YB₆ (space group No. 221) was studied in DFT-r2SCAN, where its average DOS within approximately ±0.2 eV of the Fermi level equals 0.117 states/eV per atom. Co₂P (space group No. 225) was studied in DFT-r2SCAN (remark: doubtful), where its average DOS within approximately ±0.2 eV of the Fermi level equals 0.451 states/eV per atom. Hf₂Ge (space group No. 140) was studied in DFT-PBEsol, where its average DOS within approximately ±0.2 eV of the Fermi level equals 0.391 states/eV per atom, its direction-averaged Drude plasma frequency equals 3.841 eV, its bare in-plane plasma frequency ωp,ab equals 2.919 eV, its unscreened plasma frequency along c equals 5.216 eV, its ρ0λ averaged over transport directions equals 17.35 10⁻¹⁶ Ω m² and its ρλ figure of merit for basal-plane transport equals 27.33 10⁻¹⁶ Ω m². TiHfSiGe (space group No. 35) was studied in rev-vdW-DF2, where its average DOS within approximately ±0.2 eV of the Fermi level equals 0.531 states/eV per atom and its Fermi velocity averaged over the Fermi surface equals 3.619 10⁵ m/s. HfZrTiN₃ (space group No. 107) was studied in DFT-r2SCAN, where its average DOS within approximately ±0.2 eV of the Fermi level equals 0.338 states/eV per atom. Ti2NbCN2 (space group I4mm) (on the lattice of Zr2NbCN2) was studied in DFT-PBE, where its average DOS within approximately ±0.2 eV of the Fermi level equals 0.417 states/eV per atom. hcp Mg was studied in DFT-r2SCAN, where its average DOS within approximately ±0.2 eV of the Fermi level equals 0.388 states/eV per atom, its direction-averaged Drude plasma frequency equals 7.381 eV, its bare in-plane plasma frequency ωp,ab equals 7.167 eV, its unscreened plasma frequency along c equals 7.793 eV, its ρ0λ averaged over transport directions equals 10.28 10⁻¹⁶ Ω m² and its ρλ figure of merit for basal-plane transport equals 10.71 10⁻¹⁶ Ω m². TiRu₂Al (space group No. 123) was studied in DFT-PBE, where its average DOS within approximately ±0.2 eV of the Fermi level equals 0.625 states/eV per atom and its Fermi velocity averaged over the Fermi surface equals 4.104 10⁵ m/s.